Simulation summary

When the reaction Sc(Me-amd)Cp2* → Sc(CH3NC(CH3)NCH2)Cp2* + H* on Al/Sc-terminated Al3Sc(111) precovered with 2.5 CH3CH(CH2)CH3 per nm² (2.03 nm² cell, Me-amd: N,N'-dimethylacetamidinate) is calculated with harmonic transition-state theory on optB88-vdW//rev-vdW-DF2 (remark: the same calculation in rev-vdW-DF2 missed its lab check on clean surfaces' barriers; may be too fast, as any rise to the separated fragments isn't counted), the lg(k_fwd/s⁻¹) at 200 °C is 0.2, the lg(k_fwd/s⁻¹) at 300 °C is 2.4 and the lg(k_fwd/s⁻¹) at 400 °C is 3.9. When a Si dangling bond (backed by three C) with N in place of the Si (charge 0; 1.1 Å into the 4H-SiC from the interface at the Si face (0001) of 4H-SiC; nearest its centre are N at 0.0 Å, C at 1.6 Å and C at 1.6 Å) in a stack of SiO2 on the {0001} faces of 4H-SiC is calculated with PBEsol on HSE06 geometries (remark: atoms' shifts narrowly missed their lab check; one small model of the interface), the initial-state C 1s core-electron binding energy shift (ΔCEBE) induced by the defect on one atom lying 1.6 Å from its centre, the 3rd of 3 classes at that radius from highest to lowest value is 1.28 eV, the defect-induced initial-state C 1s binding-energy shift for one atom 1.6 Å from the defect center (2nd highest value among 3 site types at that distance) is 1.40 eV, the initial-state C 1s core-electron binding energy shift (ΔCEBE) induced by the defect on one atom lying 1.6 Å from its centre, the highest in value of 3 classes at that radius is 1.52 eV, the defect-induced Si 2p core-level binding energy shift (initial-state approximation, single atom at 2.8 Å from the defect centre, lower-valued of 2 groups there) is -0.16 eV, the defect-induced ΔEB(Si 2p) (initial state, averaged over 2 atoms 2.8 Å from the defect center, higher of 2 distinct values there) is -0.07 eV and the defect-induced initial-state ΔEB(Si 2p) for one atom at a distance of 2.9 Å from the defect center is 0.01 eV. We ran r2SCAN+rVV10 on a zero-bias MIM junction of FE Hf0.5Zr0.5O2(001) (Pca2_1) with W(110) on both sides (8 cation planes thick, ordered alloy, bcc W strained to fit the film, abrupt single-domain model, polarization counted from cubic fluorite, with V in place of all the outermost cations and 1/2 O added for each outermost cation at its top interface, polarized toward the top interface, planes counted from the interface that the polarization points away from) (remark: not checked against measurements) and found that its PDOS of cation plane 1 at the Fermi level is 0.10 per eV per cation, its PDOS of cation plane 2 at the Fermi level is 0.0054 per eV per cation, its PDOS of cation plane 3 at the Fermi level is 0.00027 per eV per cation, its PDOS of cation plane 4 at the Fermi level is 3e-05 per eV per cation, its PDOS of cation plane 5 at the Fermi level is 0.00016 per eV per cation and its PDOS of cation plane 6 at the Fermi level is 0.0021 per eV per cation. When a F substitutional on As in Al8SbAs7 (F-43m) (an ordered alloy, on the 24g site with 4 Al neighbours at a mean 2.47 Å) is calculated with r²SCAN, the closest fluorine–aluminum distance, charge state +2 is 1.87 Å, the displacement of F from the lattice site in charge state +2 is 1.06 Å, the closest fluorine–aluminum distance, charge state 0 is 1.90 Å and the displacement of F from the lattice site in charge state 0 is 1.30 Å. When the 12 O atoms (those within 4 Å of the defect) at interstitial H (charge -1; as H on metal; nearest metals Zn at 1.8 Å, In at 2.0 Å, Zn at 2.6 Å, Ga at 2.8 Å and Ga at 2.9 Å) in amorphous phase of In-Ga-Zn-O with 1:3:2 cation stoichiometry is calculated with r²SCAN (remark: not checked against measurements; a learned potential made the glass; usually not the lowest form at this charge; without the cell's charged background, about 0.2 eV higher per unit of positive charge), the mean initial-state chemical shift in O 1s binding energy with respect to the same sites in the defect-free host is -0.26 eV. We ran RPBE//r2SCAN+rVV10 on the reaction 1/2 S2(g) → S(surface) on S/TiN(100) with 2.8 S atoms nm⁻² adsorbed on the originally clean surface (0.71 nm² cell) (remark: not checked against measurements; a rebuilt layer, which a real surface needn't reach) and found that its average reaction energy from zero to this coverage is -1.11 eV and its coverage-averaged reaction energy, 1.4 nm⁻² → this coverage is -0.90 eV. We ran r²SCAN on the substitutional Ru-S pair (both on Mo sites) in molybdenum (Im-3m) (108-site supercell, 4.65 Å apart, on lattice sites 4.46 Å apart, sharing 1 host neighbour) and found that its d_min(S-Mo) is 2.53 Å and its off-centre shift of sulfur relative to its lattice site is 0.20 Å. We ran RPBE//rev-vdW-DF2 on the reaction Ru(CH2CHCHCH2)(PhEt)* + O* → Ru(cyclo[C(CHCH3)CHCHCHCHCH])(CH2CHCHCH2)* + OH* on Ru(0001) (PhEt: ethylbenzene) (remark: this method puts whole depositions too far uphill; a bond is so stretched that an adsorbate may be little more than its pieces; an adsorbate's ring lies on the surface, and has nearly left its metal) and found that its ΔrE for separately adsorbed species is 0.35 eV. We ran TASK on In_As near the HfO2/In-terminated InAs(001) interface (8.2 Å into the InAs from interface 1, the upper cation-terminated (001) face of InAs against HfO2, at a site bonded to 4 In) (remark: one site in one model; not converged with the cell's size; the same calculation in HSE06 missed its lab check) and found that its effective U for charge state +1 is 0.29 eV. When an O atom (bonded to 1 In and 3 Zn at 1.93 to 2.17 Å) in amorphous phase of In-Ga-Zn-O with 2:1:3 cation stoichiometry (defect-free, quenched sample 4) is calculated with r2SCAN with semicore states (remark: such values missed their lab check; a learned potential made the glass), the ¹⁷O quadrupolar coupling constant C_Q is -1.24 MHz. We ran LC-ωPBE-D3(BJ)/SMD//B3LYP-D4 on the rupture of the Si–N linkage upon HF2⁻ attack on SiF3–NHSiH3 (a molecular model of silicon nitride) in aqueous media (4 further explicit waters, etchant at 1 mol/L, associative path) (remark: this method missed its lab check; in ωB97M-V/SMD it lies below a neighboring minimum, so is no barrier from that side) and found that its Gibbs free energy of the first transition state (Si-F bond formation and H transfer) relative to the separated reactants at 25 °C is 27.3 kJ mol⁻¹, its TS2 free energy referenced to the free reactants (H-transfer step, T = 25 °C) is -4.9 kJ mol⁻¹ and its Gibbs energy of the third activated complex (Si-O bond forming) minus the summed Gibbs energies of the individual reactants at 25 °C is -10.2 kJ mol⁻¹. We ran PBEsol on the band of the bend of GeH bonded to three Ge (2 modes per cell) at the reacting site after the step PH3(g) → PH2* + H* (at the two atoms of one dimer (bare Ge and bare Ge)) on clean 2×1-reconstructed Ge(001) surface (2.6 nm² cell) (remark: not checked against measurements; the product may have lower forms; rough, from few k-points) and found that its per-cell infrared absorption intensity summed over x and y in the surface plane is 1100 km/mol. We ran r2SCAN+rVV10 on r2SCAN geometries on an extra Mo atom in amorphous Zr2Al2O7 (charge +3, Fermi level at mid-gap, mean over cells' lowest sites) (remark: not checked against measurements; a learned potential made the glass) and found that its solution energy with bulk molybdenum as the reference state is 0.38 eV. We ran RPBE on Zn diffusion along the coincidence interface between Rh (111) and the O-terminated (0001) face of α-quartz SiO2 (matched at 13:4 surface cells, rotated by 13.9°, SiO2 strained by -1.5% and -1.5%) (remark: the same calculation in r2SCAN missed its lab check; an idealized interface) and found that its E_seg relative to the most stable bulk Rh site (negative = bound) is -0.94 eV. We ran CCSD(T)//ωB97X-D3(BJ) on the gas-phase reaction MoO2Br2 + PH3 → MoO2(PH2)Br + HBr (remark: the same calculation in ωB97M-V missed its lab check on transition metals' reaction enthalpies) and found that its ΔH_rxn at 298 K is 85.2 kJ mol⁻¹. When an O atom (bonded to 3 Ga; 2.75 Å from the defect) at interstitial H (charge +1; as a hydroxyl; nearest metals Ga at 2.4 Å, Ga at 2.4 Å, Ga at 2.5 Å, Ga at 2.5 Å and Ga at 2.6 Å) in amorphous form of Ga2O3 is calculated with LAK on r2SCAN geometries (remark: such values missed their lab check; a learned potential made the glass), the ¹⁷O quadrupolar coupling constant C_Q is 5.14 MHz. We ran PBEsol ΔSCF on r2SCAN+rVV10 geometries on a surface Ti atom (bonded to 5 O, and to Si of the adsorbate; 1.2 Å below the adsorbate-free surface's top heavy atom) beside the adsorbed product of the step Si2Cl6 → SiCl3* + SiCl3* (SiCl3 = trichlorosilyl) on bare rutile TiO2(110) (coverage 0.87 per nm²) (remark: its lab check passed, but had no case like this; the product may have lower forms; less sure for a transition metal in a compound) and found that its Ti 2p3/2 core-level shift with respect to the substrate line is -0.41 eV. We ran G0W0@ωB97X-D3(BJ)//ωB97X-D3(BJ) on gaseous GaCl2(StBu) (name: (tert-butanethiolato)dichlorogallium) (remark: not checked against measurements) and found that its vertical ionization energy from occupied level 20 (counted from the HOMO, degenerate levels as one) is 26.7 eV, its vertical ionization energy from occupied level 21 (counted from the HOMO, degenerate levels as one) is 27.2 eV, its vertical ionization energy from occupied level 22 (counted from the HOMO, degenerate levels as one) is 27.6 eV and its vertical ionization energy from occupied level 23 (counted from the HOMO, degenerate levels as one) is 27.6 eV. When the etch step (*Si)SiH3 → *SiH + SiH2(g) (SiH2 leaving; once the site has reacted with 2 H2) on hydrogen-passivated Si0.5Ge0.5(100)-2×1 surface with a single H bonded to every dimer atom (at the Si that starts bonded to H at 1.48, H at 1.49, H at 1.49 and Si at 2.35 Å, whose 1.48 Å bond breaks, whose 2.35 Å bond breaks, 1.22 nm² cell) is calculated with HSE06-D3(BJ)//r2SCAN+rVV10 (remark: its k-points omit Γ, so the gap may be too wide; one random arrangement of the alloy), the calculated Eg of the thin slab before reaction, surface states included is 2.21 eV, the slab HOMO energy vs. vacuum before the reaction step is -5.30 eV and the vacuum-aligned LUMO level of the starting slab is -3.10 eV. When an O atom (bonded to 3 Ga; 2.20 Å from the defect) at an O vacancy (charge 0; the missing O was bonded to 1 In and 2 Ga; nearest metals Ga at 1.5 Å, In at 1.8 Å, Ga at 2.3 Å, Ga at 3.2 Å and Ga at 3.4 Å) in amorphous In-Ga oxide (In:Ga = 1:5) is calculated with r²SCAN (remark: such values missed their lab check; a learned potential made the glass), the ¹⁷O quadrupolar coupling constant C_Q is 5.03 MHz and the quadrupolar asymmetry is 0.33. We ran HSE06 on vanadium (V, which isn't a vacancy) on Si's site in β-Si3N4 (P63/m) (charge -2, spin 3/2, about Cs symmetry, nucleus: Si with 4 N at 1.63 to 1.76 Å, 2.95 Å from the atom with the most spin, mean of 2 alike) (remark: the isotropic part lacks core polarization) and found that its weakest principal silicon-29 hyperfine coupling is -5.95 MHz, its median-magnitude eigenvalue of A(²⁹Si) is -7.26 MHz and its ²⁹Si principal hyperfine coupling constant of largest magnitude is -8.52 MHz. When the removal of one surface atom as SiI4(g) on bare buckled-dimer Si(100), p(2×2) cell, following iodine adsorption to 10.2 × 10¹⁴ cm⁻² (1.18 nm² cell) is calculated with HSE06//r2SCAN+rVV10 (remark: not checked against measurements; a rebuilt layer, which a real surface needn't reach; an upper bound), the minimum removal energy over the sites sampled, any ligands coming from the surface is 0.36 eV. When the binding of C6H5O7³⁻ to [V(H2O)6]³⁺ in water to give [V(C6H5O7)(H2O)3] and 3 H2O (ligand, in any protonation state: citrate) is calculated with LC-ωPBE-D3(BJ)/SMD//B3LYP-D4 with no outer waters (remark: the same calculation in ωB97M-V/SMD missed its lab check; the method's mean absolute error on like measurements is 10.4 log units), the log K for binding at 25 °C is 39.9. When the gas-phase abstraction Pt(CH3)3Cp + NH2 → Pt(CH2)(CH3)2Cp + NH3 is calculated with ωB97X-D3(BJ), the ΔrS(298 K, 1 bar) is 5.0 J/(mol K) and the ZPE contribution to the enthalpy of reaction is 3.1 kJ mol⁻¹.